Formula  Symmetry  Case  Method  Remark  Surface energy σ [J/m^2]
triclinic Zr2Sc2CuRbF16  P-1  (100) facet  DFT (r2SCAN)  -  0.36
Na2SnGeP2  Pm  (10-1) surface  r2SCAN+rVV10  may be polar  0.75
triclinic LiVO4H2  P1  (1-11) facet  r2SCAN+rVV10  -  0.49
monoclinic AlThLa5Ge5  P21/m  (001) facet  DFT (PBEsol)  -  0.77